* Hf2TeSe3 (Cm): HSEsol (remark: doubtful: it includes the strain energy of another functional's geometry) mixing enthalpy with respect to P-3m1 HfSe2 and P-3m1 HfTe2 6.081 meV/atom
* TiSn3S3Se5 (P3m1): rVV10 formation energy per atom -0.55 eV/atom
* InGa5P6 (indium gallium phosphide) (R3): PBEsol C13 36.35 GPa, C33 175.6 GPa, C44 38.94 GPa, Poisson's ratio (Hill) 0.254, empirically predicted hardness H_V 7.201 GPa, v_L (polycrystal) 5.797 km s⁻¹
* Cu2IrGa (P4/mmm): PET-OMAD-S (machine-learned potential) polycrystalline shear modulus in the Voigt-Reuss-Hill approximation 72.56 GPa, E_Hill 193.5 GPa, C11 268.3 GPa, C12 187.4 GPa, C13 144.6 GPa, C33 259.9 GPa